Relaxed structures from a DFT study of these cases:
- C on O's site with added H near the interface of amorphous Al2O3 on bixbyite In2O3(001)
- C on O's site near the interface of amorphous Al2O3 on bixbyite In2O3(001)

They can include metastable forms and reference structures, such as a clean host or a free molecule. Learned potentials proposed many of the starting structures, and made any amorphous part.

A periodic cell (Al44CHIn48O137, charge +2, net moment 1 μB), relaxed in r2SCAN:
231
Lattice="10.1571 0 0 0 10.1571 0 0 0 26.5713" pbc="T T T"
O 6.473 4.005 0.143
O 1.98 4.52 0.273
O 3.88 9.474 0.345
In 2.688 7.758 0.902
In 0.079 4.995 0.987
In 0.212 9.812 1.024
In 7.878 2.691 1.073
In 7.585 7.752 1.092
In 5.295 0.58 1.22
In 2.711 2.78 1.231
In 5.329 5.414 1.23
O 9.302 1.224 2.053
O 1.187 6.413 2.128
O 6.307 9.099 2.109
O 4.203 4.039 2.301
O 4 6.788 2.318
O 8.77 4.137 2.437
O 9.063 8.642 2.45
O 1.714 9.134 2.385
O 6.789 6.335 2.493
O 3.678 1.319 2.556
O 6.511 1.74 2.621
O 1.432 3.594 2.735
In 7.82 0.105 3.273
In 2.652 5.247 3.279
In 9.95 2.655 3.585
In 0.476 7.742 3.611
In 5.519 7.775 3.608
In 4.928 2.639 3.767
In 2.67 0.075 3.938
In 7.841 5.244 3.987
O 1.268 1.581 4.709
O 8.723 1.255 4.833
O 6.465 3.704 4.786
O 9.127 6.8 4.803
O 4.01 8.681 4.767
O 6.783 9.212 4.844
O 1.749 6.303 4.876
O 3.682 4.095 5.048
O 9.239 4.017 5.23
O 6.356 6.488 5.175
O 1.249 9.045 5.205
O 4.042 1.317 5.294
In 2.46 2.656 6.013
In 7.803 2.687 6.149
In 5.299 4.987 6.119
In 0.092 0.428 6.159
In 0.169 5.573 6.215
In 2.673 7.708 6.203
In 7.765 7.794 6.175
In 5.215 9.957 6.186
O 6.362 1.377 7.163
O 1.305 4.012 7.196
O 4.116 6.303 7.241
O 9.169 9.098 7.185
O 1.613 1.245 7.502
H 3.913 2.52 7.532
O 6.788 4.216 7.492
O 8.737 6.365 7.544
O 3.618 9.141 7.533
O 9.058 1.728 7.639
O 6.389 8.751 7.606
O 1.354 6.769 7.67
In 7.742 0.129 8.404
C 3.804 3.081 8.491
In 2.692 5.205 8.529
In 0.448 2.7 8.758
In 5.968 2.771 8.787
In 4.856 7.811 8.759
In 9.954 7.772 8.762
In 2.549 0.109 9.008
In 7.786 5.322 9.113
O 3.654 2.124 9.471
O 9.059 3.655 9.855
O 6.402 6.865 9.855
O 1.306 8.749 9.894
O 8.713 9.226 9.945
O 6.704 1.239 9.993
O 1.595 4.163 10.033
O 3.622 6.484 9.982
O 1.253 1.36 10.335
O 9.184 6.463 10.344
O 4.044 9.358 10.286
O 6.444 4.116 10.357
In 5.239 5.641 11.305
In 7.733 7.803 11.324
In 2.68 7.884 11.337
In 0.107 10.009 11.331
In 2.575 2.729 11.401
In 7.814 2.732 11.363
In 0.096 4.922 11.355
In 5.213 0.496 11.451
O 4.106 4.05 12.12
O 1.227 6.473 12.347
O 6.296 9.115 12.282
O 9.181 1.387 12.398
O 6.797 6.366 12.623
O 3.626 1.332 12.742
O 6.418 1.826 12.655
O 8.748 4.144 12.677
O 4.029 6.912 12.686
O 9.102 8.782 12.664
O 1.681 9.237 12.667
O 1.323 3.69 12.804
In 2.719 5.315 13.395
In 7.693 0.127 13.495
In 0.405 7.749 13.846
In 4.919 2.766 13.879
In 9.982 2.751 13.989
In 5.513 7.739 13.985
In 7.858 5.329 14.199
In 2.551 0.083 14.313
O 3.788 4.248 14.791
O 8.906 7.006 14.885
O 6.974 8.964 14.926
O 4.162 9.07 14.976
O 1.061 1.425 15.09
O 6.704 3.583 15.094
O 8.68 1.147 15.216
O 5.806 1.243 15.182
O 2.144 6.318 15.247
O 6.077 6.137 15.275
O 9.32 4.187 15.371
O 1.108 8.932 15.452
Al 7.242 2.015 15.803
Al 8.011 8.088 15.991
Al 4.788 0.144 16.092
Al 10.145 0.183 16.125
O 3.348 1.183 16.228
Al 6.042 4.744 16.303
Al 3.059 4.928 16.291
O 1.594 3.88 16.41
Al 1.925 2.108 16.749
Al 1.691 7.299 16.702
Al 0.051 4.779 16.76
O 9.145 9.076 16.95
O 4.622 4.083 17.109
O 0.122 6.514 17.208
O 7.479 4.87 17.412
O 7.069 7.592 17.375
O 0.643 1.09 17.546
O 7.293 2.069 17.559
O 2.867 6.122 17.643
O 5.582 9.896 17.581
O 1.474 8.514 18.031
O 9.776 3.936 18.345
Al 8.012 3.456 18.447
Al 7.597 6.313 18.429
Al 9.877 8.136 18.388
O 2.458 2.789 18.469
Al 4.179 3.207 18.572
Al 5.862 8.296 18.59
Al 6.512 0.815 18.722
O 4.148 8.004 18.983
Al 0.764 0.706 19.29
O 5.014 1.814 19.377
Al 1.107 3.584 19.387
Al 3.406 6.243 19.401
O 6.205 6.594 19.411
Al 2.603 8.72 19.37
O 8.912 6.949 19.464
O 6.822 9.411 19.605
O 9.752 9.535 19.624
O 6.932 3.918 19.731
O 4.295 4.575 19.658
O 2.467 0.274 19.77
O 7.726 1.458 20.024
O 0.313 2.189 20.19
O 1.9 4.845 20.32
O 2.111 7.308 20.291
Al 5.947 5.315 20.612
Al 8.24 9.838 20.664
Al 3.942 1.017 20.775
Al 6.498 2.569 20.919
O 4.297 6.27 21.22
Al 8.576 6.784 21.268
Al 3.685 4.248 21.43
O 3.11 2.478 21.518
Al 9.281 2.272 21.584
Al 1.667 6.168 21.644
O 5.549 1.221 21.73
O 7.313 5.681 21.75
O 5.451 3.944 21.794
O 7.905 8.374 21.797
O 3.748 9.494 21.774
O 9.17 0.54 22.023
O 10.06 6.115 22.014
O 7.771 2.951 22.107
Al 3.999 7.723 22.199
O 0.168 3.385 22.533
Al 1.851 2.851 22.832
O 2.531 4.672 22.758
O 1.5 0.969 22.945
O 2.406 7.351 22.86
Al 6.939 4.234 23.08
Al 2.942 10.152 23.201
Al 6.946 8.297 23.33
Al 0.015 0.071 23.391
Al 9.958 4.951 23.407
Al 5.738 1.185 23.473
O 5.224 7.739 23.498
O 0.121 8.564 23.943
O 6.905 10.019 23.973
O 4.117 0.92 24.128
O 6.174 2.726 24.167
O 8.433 4.667 24.172
O 6.118 5.383 24.172
O 7.951 7.376 24.425
Al 1.762 7.704 24.527
O 1.697 3.123 24.622
O 0.854 5.864 24.581
O 2.496 9.353 24.659
O 9.507 1.042 24.784
Al 4.84 6.374 24.883
Al 2.346 4.851 25.128
Al 7.494 5.801 25.236
Al 7.933 0.346 25.357
O 4.129 4.602 25.361
O 3.144 6.823 25.443
Al 9.456 7.766 25.369
Al 0.486 2.234 25.566
Al 5.277 3.271 25.569
Al 3.235 0.471 25.743
O 6.032 6.738 26.289
O 0.876 8.063 26.322
O 8.615 9.139 26.293
O 4.227 2.013 26.441
O 1.601 1.161 26.544
O 6.954 1.159 26.512
O 9.61 3.221 26.544
O 8.794 6.336 26.523

A periodic cell (Al44CHIn48O137, charge +2, net moment 1 μB), relaxed in r2SCAN:
231
Lattice="10.1571 0 0 0 10.1571 0 0 0 26.5713" pbc="T T T"
O 6.497 4.015 0.142
O 1.999 4.539 0.263
O 3.897 9.483 0.344
In 2.701 7.771 0.911
In 0.103 4.992 1.004
In 0.235 9.83 1.019
In 7.907 2.7 1.089
In 7.602 7.761 1.084
In 5.311 0.592 1.221
In 2.734 2.797 1.209
In 5.34 5.422 1.224
O 9.348 1.241 2.069
O 1.211 6.426 2.133
O 6.326 9.109 2.098
O 4.216 4.05 2.295
O 4.012 6.793 2.317
O 8.8 4.136 2.449
O 9.079 8.654 2.437
O 1.733 9.168 2.393
O 3.686 1.341 2.549
O 6.801 6.345 2.485
O 6.527 1.746 2.625
O 1.437 3.614 2.688
In 7.848 0.119 3.264
In 2.665 5.239 3.296
In 10.03 2.662 3.627
In 0.489 7.767 3.597
In 5.524 7.787 3.587
In 4.932 2.651 3.766
In 2.66 0.157 3.961
In 7.84 5.245 3.97
O 4.013 8.7 4.745
O 8.776 1.264 4.818
O 6.476 3.718 4.769
O 9.127 6.81 4.783
O 6.808 9.207 4.821
O 1.377 1.71 4.856
O 1.75 6.322 4.874
O 3.688 4.09 5.047
O 9.245 4.031 5.223
O 6.334 6.5 5.174
O 1.246 9.095 5.18
O 4.109 1.306 5.295
In 7.819 2.694 6.11
In 5.274 4.999 6.107
In 0.124 0.478 6.168
In 0.153 5.583 6.183
In 2.672 7.754 6.155
In 7.768 7.794 6.154
In 5.237 9.927 6.162
In 2.706 2.633 6.308
O 6.429 1.322 7.085
O 9.159 9.126 7.164
O 1.31 4.087 7.262
O 4.035 6.265 7.272
O 6.759 4.205 7.464
O 8.708 6.361 7.538
O 3.612 9.134 7.53
O 1.58 1.22 7.577
O 9.051 1.764 7.641
O 1.258 6.919 7.597
O 6.381 8.722 7.6
In 7.748 0.123 8.377
C 3.788 2.944 8.475
In 2.428 5.454 8.549
In 5.95 2.679 8.663
In 4.838 7.799 8.749
In 0.434 2.711 8.772
In 9.868 7.807 8.766
In 2.515 0.064 9.031
H 3.869 3.944 8.967
In 7.744 5.298 9.092
O 3.617 2.027 9.478
O 9.039 3.663 9.866
O 6.361 6.839 9.856
O 1.262 8.723 9.918
O 6.675 1.212 9.956
O 1.593 4.186 10.036
O 3.569 6.498 9.987
O 8.67 9.225 9.95
O 6.366 4.065 10.275
O 9.144 6.452 10.334
O 4.017 9.326 10.296
O 1.211 1.359 10.363
In 7.759 2.725 11.329
In 5.211 5.609 11.293
In 7.695 7.787 11.327
In 0.069 10.005 11.344
In 5.186 0.489 11.429
In 2.543 2.703 11.412
In 0.053 4.914 11.365
In 2.656 7.887 11.368
O 4.071 4.031 12.108
O 6.261 9.104 12.278
O 9.126 1.379 12.39
O 1.194 6.463 12.353
O 6.377 1.82 12.631
O 6.765 6.341 12.614
O 3.602 1.314 12.748
O 8.698 4.124 12.667
O 4.007 6.886 12.684
O 9.067 8.768 12.663
O 1.647 9.235 12.679
O 1.282 3.678 12.796
In 2.687 5.297 13.393
In 7.652 0.121 13.491
In 4.894 2.748 13.88
In 0.375 7.743 13.85
In 9.942 2.731 13.979
In 5.486 7.721 13.984
In 7.832 5.315 14.195
In 2.532 0.074 14.32
O 3.759 4.227 14.782
O 8.88 6.992 14.882
O 6.951 8.947 14.92
O 4.142 9.054 14.978
O 1.04 1.42 15.085
O 6.682 3.569 15.093
O 8.66 1.136 15.21
O 5.797 1.222 15.168
O 2.136 6.31 15.243
O 6.053 6.121 15.271
O 9.303 4.178 15.36
O 1.089 8.924 15.451
Al 7.224 2.005 15.801
Al 7.994 8.082 15.988
Al 4.776 0.13 16.088
Al 10.13 0.177 16.123
O 3.336 1.176 16.216
Al 6.032 4.733 16.307
Al 3.046 4.918 16.287
O 1.578 3.874 16.403
Al 1.912 2.103 16.742
Al 0.035 4.771 16.75
Al 1.68 7.287 16.7
O 9.128 9.071 16.946
O 4.607 4.074 17.103
O 0.107 6.506 17.198
O 7.472 4.862 17.409
O 7.056 7.58 17.371
O 0.635 1.083 17.542
O 7.278 2.064 17.554
O 2.853 6.11 17.639
O 5.574 9.889 17.576
O 1.466 8.505 18.026
O 9.767 3.929 18.337
Al 8.005 3.446 18.445
Al 7.596 6.307 18.427
Al 9.869 8.137 18.385
O 2.449 2.786 18.46
Al 4.171 3.202 18.571
Al 5.856 8.287 18.59
Al 6.502 0.809 18.72
O 4.141 7.992 18.973
Al 0.763 0.707 19.289
O 5.005 1.806 19.369
Al 1.103 3.588 19.378
Al 3.385 6.229 19.4
O 6.208 6.593 19.413
Al 2.601 8.716 19.362
O 8.911 6.948 19.459
O 6.817 9.407 19.602
O 9.748 9.537 19.618
O 6.929 3.918 19.728
O 4.295 4.57 19.655
O 2.465 0.27 19.764
O 7.721 1.457 20.013
O 0.315 2.192 20.186
O 1.899 4.856 20.299
O 2.108 7.313 20.291
Al 5.95 5.317 20.611
Al 8.239 9.841 20.659
Al 3.946 1.016 20.772
Al 6.507 2.571 20.919
O 4.299 6.267 21.217
Al 8.581 6.786 21.266
Al 3.697 4.248 21.429
O 3.117 2.481 21.512
Al 9.295 2.276 21.588
Al 1.674 6.171 21.643
O 5.556 1.224 21.726
O 7.32 5.682 21.746
O 5.459 3.946 21.795
O 7.911 8.377 21.795
O 3.757 9.498 21.769
O 9.177 0.543 22.017
O 10.067 6.118 22.011
O 7.782 2.955 22.099
Al 4.009 7.725 22.195
O 0.18 3.39 22.53
O 2.534 4.679 22.742
Al 1.861 2.855 22.829
O 1.509 0.974 22.941
O 2.417 7.357 22.857
Al 6.955 4.239 23.078
Al 2.953 10.156 23.197
Al 6.959 8.301 23.333
Al 0.024 0.075 23.387
Al 9.972 4.958 23.407
Al 5.749 1.19 23.47
O 5.237 7.741 23.492
O 0.135 8.571 23.941
O 6.917 10.025 23.975
O 4.127 0.928 24.121
O 6.193 2.728 24.163
O 8.448 4.669 24.169
O 6.136 5.386 24.172
O 7.967 7.379 24.425
Al 1.777 7.71 24.526
O 1.711 3.137 24.615
O 0.869 5.876 24.574
O 2.515 9.356 24.656
O 9.52 1.053 24.777
Al 4.856 6.379 24.879
Al 2.362 4.867 25.125
Al 7.512 5.802 25.239
Al 7.948 0.358 25.358
O 4.146 4.605 25.353
O 3.159 6.825 25.437
Al 9.473 7.771 25.369
Al 0.5 2.245 25.559
Al 5.302 3.28 25.566
Al 3.252 0.476 25.738
O 6.046 6.746 26.284
O 0.895 8.073 26.322
O 8.634 9.148 26.287
O 4.252 2.019 26.434
O 1.622 1.172 26.53
O 6.981 1.172 26.52
O 9.627 3.229 26.541
O 8.813 6.341 26.524

A periodic cell (Al44CHIn48O137, charge +2, net moment 1 μB), relaxed in r2SCAN:
231
Lattice="10.1571 0 0 0 10.1571 0 0 0 26.5713" pbc="T T T"
O 6.678 4.107 0.056
O 2.111 4.539 0.16
O 3.893 9.35 0.311
In 2.629 7.709 0.934
In 0.167 4.947 0.975
In 0.203 9.783 1.043
In 7.941 2.698 1.14
In 2.738 2.761 1.168
In 5.286 5.393 1.155
In 7.607 7.707 1.156
In 5.264 0.498 1.267
O 9.31 1.212 2.061
O 1.197 6.398 2.105
O 6.319 9.068 2.126
O 4.241 3.974 2.202
O 3.985 6.744 2.294
O 1.711 9.117 2.388
O 3.661 1.296 2.529
O 8.798 4.142 2.462
O 6.746 6.28 2.486
O 9.074 8.63 2.456
O 6.52 1.712 2.584
O 1.399 3.609 2.597
In 7.832 0.095 3.32
In 2.669 5.213 3.282
In 9.99 2.671 3.635
In 0.476 7.727 3.631
In 5.509 7.714 3.638
In 4.939 2.636 3.74
In 2.663 0.111 3.953
In 7.787 5.202 4.018
O 4.005 8.69 4.728
O 8.756 1.259 4.838
O 1.339 1.68 4.777
O 6.449 3.655 4.816
O 1.729 6.33 4.85
O 9.088 6.791 4.775
O 6.783 9.163 4.835
O 3.669 4.117 4.889
O 4.096 1.302 5.248
O 9.22 4.011 5.237
O 6.306 6.415 5.219
O 1.246 9.098 5.18
In 2.626 2.675 6.12
In 0.146 0.475 6.204
In 7.794 2.677 6.206
In 5.229 4.889 6.215
In 0.131 5.586 6.19
In 2.675 7.771 6.173
In 7.744 7.758 6.197
In 5.232 9.944 6.195
O 6.376 1.326 7.168
O 1.299 4.085 7.204
O 4.054 6.368 7.216
O 9.173 9.108 7.155
O 8.72 6.343 7.542
O 3.641 9.173 7.525
O 1.72 1.287 7.555
O 9.131 1.726 7.624
O 6.78 4.112 7.553
O 1.277 6.894 7.589
O 6.405 8.725 7.612
C 3.933 3.508 7.808
In 7.776 0.133 8.395
In 2.511 5.444 8.501
H 3.364 3.385 8.739
In 5.739 2.624 8.832
In 0.496 2.707 8.766
In 4.871 7.798 8.769
In 9.919 7.807 8.775
In 2.686 0.163 9.093
In 7.774 5.254 9.106
O 6.414 6.822 9.847
O 4.058 1.742 9.935
O 9.121 3.668 9.87
O 1.335 8.765 9.88
O 8.729 9.211 9.942
O 6.864 1.246 9.97
O 1.698 4.158 9.989
O 3.621 6.431 9.982
O 1.28 1.377 10.339
O 6.399 4.061 10.324
O 9.197 6.439 10.327
O 4.096 9.179 10.311
In 7.826 2.722 11.324
In 0.136 4.899 11.337
In 5.261 5.617 11.305
In 7.732 7.795 11.309
In 2.689 7.866 11.337
In 0.131 10.01 11.317
In 5.199 0.532 11.367
In 2.677 2.684 11.383
O 4.133 4.055 12.168
O 6.291 9.139 12.243
O 1.238 6.458 12.344
O 9.209 1.387 12.391
O 6.429 1.829 12.632
O 6.812 6.369 12.621
O 9.105 8.778 12.65
O 8.769 4.14 12.672
O 4.038 6.898 12.691
O 1.685 9.227 12.671
O 1.366 3.67 12.77
O 3.626 1.329 12.852
In 7.688 0.148 13.442
In 2.733 5.303 13.399
In 0.408 7.754 13.828
In 4.935 2.781 13.856
In 9.998 2.761 13.963
In 5.505 7.773 13.957
In 7.883 5.338 14.191
In 2.543 0.106 14.307
O 3.872 4.329 14.829
O 8.927 7.009 14.908
O 6.973 8.991 14.886
O 4.148 9.093 15.012
O 1.066 1.458 15.119
O 6.722 3.606 15.072
O 8.679 1.155 15.204
O 5.798 1.293 15.186
O 2.104 6.329 15.242
O 6.112 6.186 15.275
O 9.357 4.194 15.388
O 1.099 8.951 15.448
Al 7.255 2.038 15.789
Al 7.987 8.105 15.953
Al 4.763 0.212 16.077
Al 10.128 0.21 16.119
Al 5.998 4.752 16.245
O 3.336 1.226 16.314
Al 3.084 4.992 16.299
O 1.634 3.933 16.461
Al 1.707 7.37 16.67
Al 1.899 2.142 16.778
Al 0.076 4.812 16.777
O 9.116 9.089 16.932
O 4.623 4.114 17.157
O 0.169 6.542 17.261
O 7.452 4.894 17.375
O 7.029 7.647 17.356
O 5.628 9.993 17.532
O 0.593 1.13 17.56
O 7.318 2.114 17.553
O 3.021 6.265 17.594
O 1.427 8.586 17.996
Al 9.832 8.131 18.344
Al 8.005 3.519 18.428
O 9.777 3.99 18.391
Al 7.445 6.322 18.388
O 2.405 2.824 18.54
Al 5.855 8.44 18.485
Al 4.13 3.237 18.594
Al 6.522 0.879 18.704
O 4.171 8.227 18.965
O 5.935 6.516 19.248
Al 0.712 0.722 19.293
Al 3.771 6.423 19.294
Al 2.56 8.768 19.305
O 4.997 1.849 19.386
O 8.752 6.956 19.438
Al 1.073 3.592 19.485
O 6.816 9.438 19.577
O 9.723 9.519 19.634
O 6.897 3.958 19.716
O 4.178 4.593 19.711
O 2.411 0.294 19.78
O 7.696 1.476 20.026
O 2.167 7.258 20.122
O 0.256 2.185 20.231
Al 5.867 5.296 20.606
O 1.79 4.715 20.657
Al 8.21 9.874 20.651
Al 3.908 1.017 20.759
Al 6.471 2.577 20.897
O 4.352 6.346 21.205
Al 8.459 6.81 21.237
Al 1.502 6.313 21.443
O 3.067 2.427 21.54
Al 3.589 4.226 21.49
Al 9.275 2.296 21.644
O 5.532 1.205 21.714
O 5.405 3.93 21.783
O 7.178 5.751 21.758
O 7.864 8.409 21.791
O 3.701 9.486 21.762
O 9.113 0.558 22.048
O 9.948 6.147 21.961
O 7.754 3.015 22.073
Al 3.951 7.736 22.177
O 0.178 3.381 22.629
O 2.315 7.295 22.743
Al 1.876 2.793 22.921
O 1.449 0.92 22.971
Al 6.824 4.22 23.072
O 2.802 4.458 23.087
Al 2.901 10.128 23.189
Al 6.957 8.324 23.332
Al 10.114 0.042 23.401
Al 5.696 1.158 23.448
Al 9.867 4.967 23.384
O 5.21 7.822 23.48
O 0.049 8.526 23.939
O 6.884 10.025 23.994
O 4.09 0.865 24.128
O 6.163 2.701 24.126
O 8.305 4.698 24.13
O 5.9 5.335 24.25
O 0.839 5.803 24.504
O 7.853 7.319 24.45
Al 1.701 7.599 24.47
O 2.509 9.231 24.609
O 1.734 2.982 24.701
O 9.474 1.016 24.805
Al 2.451 4.767 24.941
Al 4.894 6.668 24.863
O 3.165 6.675 25.272
Al 7.889 0.376 25.383
Al 7.415 5.69 25.357
Al 9.38 7.746 25.378
Al 0.49 2.154 25.591
O 4.277 4.399 25.597
Al 3.225 0.362 25.733
Al 5.5 3.024 25.709
O 6.011 6.797 26.301
O 0.86 7.995 26.282
O 8.558 9.149 26.311
O 6.868 1.329 26.425
O 1.602 1.053 26.547
O 4.26 1.883 26.464
O 8.782 6.311 26.533
O 9.659 3.202 26.55

A periodic cell (Al44CHIn48O137, charge +2, net moment 1 μB), relaxed in r2SCAN:
231
Lattice="10.1571 0 0 0 10.1571 0 0 0 26.5713" pbc="T T T"
O 6.486 4 0.134
O 1.997 4.519 0.253
O 3.894 9.47 0.333
In 2.703 7.754 0.9
In 0.101 4.983 0.981
In 0.233 9.811 1.009
In 7.902 2.687 1.071
In 7.6 7.748 1.072
In 5.31 0.577 1.208
In 2.732 2.782 1.208
In 5.341 5.408 1.222
O 9.341 1.225 2.045
O 1.214 6.407 2.12
O 6.323 9.093 2.085
O 4.215 4.038 2.3
O 4.015 6.78 2.311
O 8.803 4.126 2.421
O 9.082 8.635 2.427
O 1.732 9.145 2.379
O 3.688 1.322 2.539
O 6.808 6.331 2.467
O 6.525 1.73 2.609
O 1.446 3.596 2.692
In 7.844 0.101 3.245
In 2.667 5.229 3.292
In 10.019 2.647 3.6
In 0.493 7.739 3.589
In 5.533 7.771 3.584
In 4.931 2.632 3.759
In 2.669 0.12 3.941
In 7.863 5.238 3.951
O 6.481 3.7 4.734
O 4.018 8.686 4.739
O 8.774 1.242 4.793
O 1.355 1.661 4.811
O 9.147 6.794 4.784
O 6.813 9.193 4.809
O 1.758 6.293 4.875
O 3.692 4.086 5.078
O 6.382 6.482 5.141
O 9.246 4.015 5.192
O 1.257 9.057 5.171
O 4.088 1.298 5.283
In 0.111 0.427 6.129
In 7.818 2.674 6.085
In 5.337 4.979 6.088
In 7.784 7.785 6.147
In 5.238 9.922 6.149
In 2.643 2.613 6.238
In 0.161 5.555 6.198
In 2.678 7.733 6.168
O 6.428 1.312 7.049
O 4.159 6.348 7.18
O 9.186 9.089 7.164
O 1.188 3.975 7.26
O 6.851 4.201 7.43
O 1.584 1.191 7.536
O 8.748 6.366 7.538
O 3.613 9.155 7.529
O 9.026 1.697 7.603
O 1.366 6.775 7.633
O 6.388 8.715 7.582
In 2.717 5.196 8.345
In 7.721 0.11 8.361
C 3.762 3.168 8.495
In 5.83 2.726 8.588
In 0.368 2.62 8.702
In 4.833 7.805 8.732
In 9.95 7.767 8.746
In 2.543 0.126 9.026
In 7.769 5.3 9.071
O 3.415 2.262 9.49
O 6.361 6.851 9.833
O 6.637 1.264 9.904
O 9.159 3.684 9.888
O 1.277 8.771 9.894
O 8.676 9.228 9.924
O 3.564 6.47 9.966
O 1.704 4.52 10.25
O 1.145 1.416 10.349
O 6.429 4.09 10.261
O 9.13 6.476 10.338
O 4.013 9.369 10.28
H 2.36 5.149 10.61
In 7.756 2.717 11.279
In 5.226 5.606 11.265
In 7.675 7.813 11.294
In 2.658 7.907 11.337
In 0.044 10.012 11.317
In 5.192 0.527 11.401
In 10.118 4.971 11.449
In 2.51 2.684 11.459
O 4.044 4.058 12.105
O 6.246 9.129 12.256
O 9.105 1.384 12.376
O 1.186 6.486 12.377
O 6.369 1.843 12.614
O 6.757 6.365 12.605
O 9.047 8.782 12.649
O 3.596 1.32 12.747
O 8.638 4.109 12.682
O 3.994 6.899 12.663
O 1.636 9.259 12.651
O 1.248 3.691 12.81
In 2.686 5.319 13.415
In 7.631 0.132 13.48
In 0.35 7.778 13.839
In 4.893 2.758 13.873
In 9.912 2.725 13.982
In 5.475 7.727 13.963
In 7.803 5.327 14.201
In 2.521 0.075 14.311
O 3.739 4.209 14.786
O 8.869 6.999 14.875
O 6.939 8.948 14.907
O 4.132 9.056 14.963
O 1.028 1.423 15.079
O 6.666 3.571 15.096
O 8.647 1.14 15.203
O 5.789 1.22 15.153
O 6.025 6.119 15.264
O 2.157 6.309 15.261
O 9.287 4.186 15.355
O 1.077 8.933 15.439
Al 7.21 2.005 15.797
Al 7.981 8.088 15.98
Al 4.767 0.129 16.076
Al 10.121 0.179 16.117
O 3.327 1.175 16.208
Al 6.019 4.736 16.309
Al 3.038 4.909 16.295
O 1.564 3.872 16.402
Al 1.903 2.102 16.735
Al 0.021 4.768 16.746
Al 1.679 7.271 16.71
O 9.118 9.073 16.937
O 4.598 4.071 17.104
O 0.098 6.503 17.19
O 7.462 4.861 17.404
O 7.047 7.577 17.36
O 0.627 1.081 17.537
O 7.267 2.06 17.548
O 5.566 9.884 17.564
O 2.839 6.095 17.654
O 1.458 8.5 18.02
O 9.755 3.927 18.334
Al 7.995 3.441 18.44
Al 7.588 6.306 18.42
Al 9.86 8.136 18.376
O 2.44 2.782 18.455
Al 4.161 3.194 18.57
Al 5.845 8.281 18.581
Al 6.492 0.802 18.712
O 4.131 7.988 18.968
Al 0.756 0.704 19.283
O 4.995 1.796 19.362
Al 1.094 3.586 19.373
Al 3.377 6.221 19.406
O 6.197 6.585 19.402
Al 2.592 8.71 19.36
O 8.903 6.946 19.451
O 6.808 9.399 19.591
O 9.739 9.534 19.609
O 6.917 3.908 19.721
O 4.287 4.56 19.656
O 2.456 0.265 19.759
O 7.711 1.449 20.004
O 0.306 2.188 20.179
O 1.89 4.851 20.297
O 2.099 7.309 20.291
Al 5.943 5.309 20.603
Al 8.229 9.835 20.651
Al 3.939 1.006 20.766
Al 6.5 2.562 20.913
O 4.292 6.261 21.21
Al 8.575 6.779 21.259
Al 3.693 4.238 21.428
O 3.111 2.471 21.506
Al 9.29 2.268 21.584
Al 1.665 6.163 21.641
O 5.55 1.215 21.718
O 7.314 5.674 21.734
O 5.454 3.938 21.79
O 7.903 8.37 21.785
O 3.749 9.489 21.76
O 9.17 0.534 22.008
O 10.059 6.109 22.005
O 7.777 2.947 22.09
Al 4.003 7.717 22.19
O 0.175 3.38 22.527
O 2.53 4.668 22.739
Al 1.856 2.842 22.821
O 1.503 0.961 22.927
O 2.412 7.346 22.854
Al 6.947 4.23 23.07
Al 2.946 10.146 23.19
Al 6.951 8.293 23.323
Al 0.019 0.062 23.376
Al 9.964 4.947 23.401
Al 5.744 1.179 23.463
O 5.23 7.734 23.485
O 0.13 8.558 23.93
O 6.912 10.016 23.964
O 4.122 0.917 24.113
O 6.186 2.719 24.153
O 8.439 4.66 24.16
O 6.129 5.379 24.159
O 7.96 7.371 24.412
Al 1.773 7.699 24.523
O 1.712 3.116 24.607
O 0.865 5.858 24.567
O 2.507 9.347 24.649
O 9.518 1.038 24.766
Al 4.85 6.367 24.872
Al 2.358 4.848 25.113
Al 7.504 5.795 25.227
Al 7.945 0.345 25.346
O 4.14 4.593 25.339
O 3.156 6.816 25.433
Al 9.467 7.761 25.357
Al 0.498 2.228 25.551
Al 5.294 3.267 25.557
Al 3.247 0.465 25.732
O 6.042 6.731 26.274
O 0.89 8.057 26.31
O 8.63 9.136 26.276
O 4.245 2.007 26.426
O 1.617 1.157 26.525
O 6.973 1.16 26.503
O 9.623 3.219 26.522
O 8.81 6.33 26.508
